DFT results

Calculations on monoclinic TaVO₅ [Cm] (uniaxial [100] strain of +1.5%) with DFT (PBEsol) yield an electron effective mass of 3.30 m_e.